Computed values

According to optB88-vdW//r2SCAN+rVV10, the reaction Mo(CO)6 → MoC6O6(NH2)* (in which the surface's Si-N bond parts, with what it took from the surface in brackets) at a full inhibitor layer of pivalic acid (bound by tBuCOOH + NH2* → C5H9O2* + NH3; 3.4 per nm²) on a-Si3N4 with 4.3 NH2/nm² and 4.3 NH/nm² (1.16 nm² cell) (remark: not checked against measurements; from a constrained structure, not a true saddle; its edge-sharing tetrahedra may be unusually reactive; one patch of a glass that a learned potential made; the slab has a lower form) has a transition-state energy relative to the separated reactants of 4.78 eV, an E_a from the adsorbed state of 5.27 eV and a shift of the transition-state energy by the inhibitor, inhibited less uninhibited surface, each at its best site of 3.87 eV. At the rev-vdW-DF2//r2SCAN+rVV10 level, the reaction [C2H5O]* + MoCl5 → Cl* + [C2H5O]MoCl4 at a full inhibitor layer of ethanol (bound by EtOH + OH* → C2H5O* + H2O; 3.4 per nm²), less one molecule per cell, on amorphous SiO2 with 4.1×10¹⁴ OH/cm² (1.45 nm² cell) (remark: not checked against measurements; one patch of a glass that a learned potential made; the slab has a lower form) shows a transition-state energy relative to the separated reactants of 0.42 eV, an E_a from the adsorbed state of 1.36 eV, a final-state energy with products adsorbed, relative to reactants at infinite separation of -0.47 eV and a ΔE_rxn (separated reactants → separated products) of -0.02 eV. According to HSE06-D3(BJ)//r2SCAN+rVV10, the reaction CCTBA → CO* + C11H10Co2O5* (dissociative adsorption) on bare α-Al2O3(0001) (1.37 nm² cell) (remark: r2SCAN+rVV10 missed its lab check on barriers; a lower path may exist; its electronic state is in doubt) has a transition-state energy relative to the separated reactants of 0.07 eV and a reverse barrier of 0.50 eV. According to optB88-vdW//r2SCAN+rVV10, the reaction Ru(cymene)(chd) → Ru(cymene)* + chd* (Ru(cymene)(chd) = (1,3-cyclohexadiene)(p-cymene)ruthenium) at a full inhibitor layer of acetic acid (bound by AcOH → C2H3O2* + ½ H2; 7.6 per nm²) on bare ruthenium(0001) (1.57 nm² cell) (remark: not checked against measurements; a surface atom is drawn up, over an unknown barrier; from a constrained structure, not a true saddle; the inhibitors move aside, over an unknown barrier) has a transition-state energy relative to the separated reactants of 6.10 eV, an E_a from the adsorbed state of 6.85 eV and a shift of the transition-state energy by the inhibitor, inhibited less uninhibited surface, each at its best site of 8.16 eV.